Simulation summary

crystal & case & functional & shortest distance from the molecule's S to the surface's W [Å] & Bader net charge of the adsorbate [e] \\
\hline
bare (110) face of tungsten & diethyl sulfide adsorbed, A = 1.13 nm² per cell & r2SCAN+rVV10 & 2.43 & -0.19 \\